[r2SCAN] TaN (Fm-3m), free-standing 0.88 nm thick (100) film, 4 atomic layers: relaxed interlayer distance between layers 1 and 2 from the top = 2.225 Å, relaxed interlayer distance between layers 2 and 3 from the top = 2.284 Å, relaxed interlayer distance between layers 3 and 4 from the top = 2.225 Å
[PBE0-D3(BJ)//ωB97X-D3(BJ)] In(CH3)2Cl···HCl precursor complex on the gas-phase protolysis pathway to In(CH3)Cl2 + CH4, singlet state (remark: not checked against measurements): ΔH_298 with respect to the isolated reactants = -33.1 kJ mol⁻¹
[r2SCAN] interstitial Cl in amorphous InGaZnO4 (cooled at 3 K/ps), at a site where it rests at charge -1 as a chloride ion, with Cl bonded to Ga at 2.41 Å, Zn at 2.42 Å, Fermi level at the conduction band minimum, against ½Cl2 (remark: a learned potential made the glass; not checked against measurements; one site in one model; includes a lasting rearrangement of the glass): energy of formation for charge state -1 = -1.05 eV
[RPBE//r²SCAN+rVV10] hydrogen-passivated germanium (001) surface with 2×1 periodicity, reaction SnH4(g) + H* → SnH3* + H2(g) (exchange with a surface group; the two bonds swap partners) at a surface Ge atom, 2.56 nm² simulation cell (remark: not checked against measurements): energy of adsorption before reaction, with negative values for bound states = 0.21 eV, reaction energy from separated reactants to separated products = -0.42 eV, energy of the adsorbed products relative to the separated reactants, before desorption = -0.43 eV, desorption energy of the gas-phase product = 0.01 eV